Calculated properties

Calculations on neutral V_Te (4-fold site) in ordered HfSnS2.5Te1.5 (Cm) (36-atom host supercell) with DFT (PBEsol) (remark: doubtful: the average over energy may be far from the value at the Fermi level itself, and can even change the other way) yield a mean density of states in a window of roughly ±0.4 eV centred on E_F of 0.234 states/eV per atom.

With WC, we obtain for Ta substituting for Al (site 2 of 2) in D022 VAl3 (I4/mmm) (1 in 27) a mean density of states in a window of roughly ±0.4 eV centred on E_F of 0.433 states/eV per atom.

Calculations on Ti4Zr2Co5Rh (I4/mmm) with HSE12 yield a mean density of states in a window of roughly ±0.4 eV centred on E_F of 0.419 states/eV per atom.

With r2SCAN meta-GGA, we obtain for Ag_Pd (site 1 of 3) in Pd3La2Si3 (Pmmn) (1 of 12 replaced) a mean density of states in a window of roughly ±0.4 eV centred on E_F of 0.535 states/eV per atom.

With HSE06 hybrid DFT, we obtain for W substituting for In in TiAl3-type Pd3In (I4/mmm) (1 in 8) a mean density of states in a window of roughly ±0.4 eV centred on E_F of 0.312 states/eV per atom.

With HSE06 hybrid DFT, we obtain for Sb substituting for Ge (site 1 of 4) in Ge4Si5C3 (P3m1) (1 in 12) a mean density of states in a window of roughly ±0.4 eV centred on E_F of 0.085 states/eV per atom.

Calculations on neutral Ag_Ca (20-fold site) in Zn2Ag7Ca3 (C2/m) (36-atom host supercell) with r2SCAN meta-GGA yield a mean density of states in a window of roughly ±0.4 eV centred on E_F of 0.433 states/eV per atom.

Calculations on Ta-site vanadium in a sheet of W2TaS4Se2 (1 of 5 replaced) with HSE06 hybrid DFT (remark: doubtful: the cells may be in different spin or electronic states, so their differences needn't come from the stated change) yield a mean density of states in a window of roughly ±0.4 eV centred on E_F of 0.120 states/eV per atom.

With rMS-RPBEl, we obtain for neutral Pt_i in PtNbHfS6 (P3m1) (36-atom host supercell) a mean density of states in a window of roughly ±0.4 eV centred on E_F of 0.259 states/eV per atom.

Calculations on a neutral Rh-on-Pd antisite (site 2 of 3) in Ca4RhPd3 (P4/mmm) (32-atom cell) with v2-sregTM yield a mean density of states in a window of roughly ±0.4 eV centred on E_F of 0.398 states/eV per atom.

With HSE12, we obtain for In_Si in Pt6Ca2Si3 (P31m) (1 of 9 replaced) a mean density of states in a window of roughly ±0.4 eV centred on E_F of 0.272 states/eV per atom.

With r2SCAN+D3(BJ), we obtain for Ta2Pt9Al (P4/mmm) a mean density of states in a window of roughly ±0.4 eV centred on E_F of 0.585 states/eV per atom.

Calculations on N_O (next to 1 Ru and 2 W) in WRuO5 (Amm2) (-0.75% biaxial strain in the (100) plane (indexed on the ordered cell), 20% N doping) with DFT-LDA yield a mean density of states in a window of roughly ±0.4 eV centred on E_F of 0.450 states/eV per atom.

With r2SCAN+rVV10+SOC, we obtain for neutral V_Zr (20-fold site) in Zn7Pd2Zr3 (C2/m) (36-atom host supercell) a mean density of states in a window of roughly ±0.4 eV centred on E_F of 0.799 states/eV per atom.

Calculations on Te_Se (3-fold site) in GaMo4Se8 (I-4m2) (1 of 16 replaced) with HSE06 hybrid DFT yield a mean density of states in a window of roughly ±0.4 eV centred on E_F of 0.043 states/eV per atom, an electron spin polarization in an energy window around E_F of -42.04 %, a net spin magnetic moment per cell of 2 μB and a maximum local spin moment of 0.237 μB.

Calculations on Ca2Mn3NiAs4 (P-4m2) with r2SCAN meta-GGA (remark: doubtful) yield a mean density of states in a window of roughly ±0.4 eV centred on E_F of 0.473 states/eV per atom.

With r2SCAN meta-GGA, we obtain for V substituting for Mo in IrMoO5 (Amm2) (1 in 4) (remark: doubtful: the average over energy may be far from the value at the Fermi level itself, and can even change the other way) a mean density of states in a window of roughly ±0.4 eV centred on E_F of 0.257 states/eV per atom.

Calculations on Si_Ga in GaY3N (R-3m) (1 of 7 replaced) with HSE06 hybrid DFT yield a mean density of states in a window of roughly ±0.4 eV centred on E_F of 0.351 states/eV per atom.

Calculations on C_N (site 2 of 3) in Zr4Hf3N7 (R3) (1 of 14 replaced) with r2SCAN meta-GGA yield a mean density of states in a window of roughly ±0.4 eV centred on E_F of 0.313 states/eV per atom.

Calculations on Co2RhPd12 (C2/m) with HISS (remark: doubtful: the cells may be in different spin or electronic states, so their differences needn't come from the stated change) yield a mean density of states in a window of roughly ±0.4 eV centred on E_F of 0.367 states/eV per atom.

Calculations on InRu3Sc2 (Cmmm) with DFT (PBEsol) yield a mean density of states in a window of roughly ±0.4 eV centred on E_F of 0.940 states/eV per atom.

Calculations on a neutral La vacancy (site 1 of 3) in La5Pt2Sn (Fmmm) (32-atom cell) with r2SCAN meta-GGA yield a mean density of states in a window of roughly ±0.4 eV centred on E_F of 0.951 states/eV per atom.

Calculations on Mo_Ta (next to 4 Nb and 4 Ta) in ordered Ta0.6Nb0.4 (I4/mmm) (1 of 15 replaced) with HSE06 hybrid DFT yield a mean density of states in a window of roughly ±0.4 eV centred on E_F of 1.081 states/eV per atom.

Calculations on Zn_Ni in Al5Ni2La (Immm) (1 of 8 replaced) with r2SCAN meta-GGA yield a mean density of states in a window of roughly ±0.4 eV centred on E_F of 0.313 states/eV per atom.